When ZrNb₄ (C2/m) is calculated with r²SCAN, the zirconium electric field gradient (Vzz) is 4.79 ×10²¹ V/m², the asymmetry parameter η of the Zr EFG tensor is 0.38, the abs(CQ) for Zr is 20.4 MHz and the maximum zirconium nuclear quadrupole resonance (NQR) frequency is 5.96 MHz.
We ran r²SCAN+rVV10 on Ca₅Sn₂Sb₆ (Pbam) and found that its tin electric field gradient (Vzz) is -1.04 ×10²¹ V/m² and its asymmetry parameter η of the Sn EFG tensor is 0.76.